First-principles data

At the DFT-PBEsol level, ZnCdCs<sub>2</sub>O<sub>3</sub> in No. 7 (+1% isotropic strain within the (100) plane) shows a maximum first-shell bond length around cesium of 3.094 Å and an out-of-plane strain normal to (100) of -0.897 %.